Computed values

crystal, symmetry, case, theory, remark, theoretical lowest direct band-gap energy E_dir [eV], experiment
corundum-type In2O3, R-3c, "+3% uniaxial strain along [0001], other dimensions held", PBE0@PBE, -, 3.197, "unstrained In2O3 (cubic, Ia-3): band gap = 2.8 eV"
InGa2BN4, P3m1, at 8 GPa, PBE0@PBE, -, 2.851, -
GaIn₃SSe₃, "P3m1, trigonal", biaxially strained by +2% in the (0001) plane, r2SCAN+D3(BJ), -, 0.600, -
BiSbSeTe₂, "R3m, rhombohedral", biaxially strained by +2.4% in the (0001) plane, r2SCAN+D4, doubtful: the gap is so narrow that the bands may be crossed or inverted, 0.141, -
N₁₁Si₆Y₃, "P4bm, tetragonal", under 12 GPa, HSE06@PBE, -, 4.622, -
2H-SnS2, P-3m1, -2.4% biaxial strain in the (0001) plane, TASK, -, 2.682, "unstrained SnS2 (CdI2 type, P-3m1): smallest direct gap = 2.88 eV (single crystal, forbidden direct transitions, optical absorption)"
β-lithium gallate, -, -, HSE06@PBE, -, 5.025, band gap = 5.6 eV (orthorhombic)
As₂Ga₃P, "P3m1, trigonal", biaxially strained by -0.75% in the (0001) plane, GW (G0W0 from PBEsol), -, 1.289, -
GeO₆Si₂, "C2, monoclinic", +2.4% strain applied along the [100] axis, LDA, -, 5.297, -
ordered Sn₀.₂₅Ge₀.₇₅Se, "Pm, monoclinic", +0.75% strain applied along the [010] axis, HSE06@PBE, -, 1.265, -
Cl₂CuLi, "P4/mmm, tetragonal", -, PBEsol+U, -, 3.799, -
HfO₈Si₂Sn, "P2, monoclinic", -, LDA, -, 3.222, -
Ge₃SSe₃Sn, "Pm, monoclinic", +3.6% strain applied along the [010] axis, rev-vdW-DF2, -, 0.742, -
aluminum antimonide (AlSb), -, under 1.5 GPa, PBE0@PBE, -, 3.053, AlSb (F-43m) at ambient pressure: smallest direct gap = 2.22 eV (300 K)
indium nitride (InN), -, -, r2SCANh, -, 0.676, "band gap = 0.68 eV (300 K, direct)"
CuPt-ordered InGaAs2, R3m, -, HSE06, -, 0.233, "Ga0.5In0.5As (alloy, F-43m): band gap = 0.72 eV (polycrystal, 300 K, direct, n = 5e16 to 2.5e18 cm-3, photoconductivity)"